Calculated properties

Compound & Space group & Method & Remark & mh* (harmonic average over directions) [m0] \\
\hline
Sr2ZnO2Cl2 & C2/m & mBJ & doubtful & 3.284 \\